Calculated properties

compound; symmetry; theory; mean atomic volume [Å^3/atom]
Li2BeSiTe4; I-4; r²SCAN+rVV10; 27.1
Bi4Y3La; Cmmm, No. 65; r²SCAN+rVV10; 32.5
Rh4La2Li2B; I4/mmm, No. 139; r2SCAN; 16.6
Fe6YSi6; P6/mmm, No. 191; r2SCAN; 13.0
Bi2LaF11; Ibam, No. 72; r2SCAN; 17.2
V2ScCsS7; C2, No. 5; r²SCAN+rVV10; 26.0
La3PdZn; C2/m; r2SCAN; 27.5
TiAg2RbF8; P-1, No. 2; r2SCAN; 16.4
SrMn2AsN2; P-1; r2SCAN; 18.9
KTl2InBr4; P2/m; r²SCAN+rVV10; 35.5
SnPuKTe3; P21/m, No. 11; r²SCAN+rVV10; 37.5
Pd2SmAs2; I4/mmm, No. 139; r2SCAN; 18.8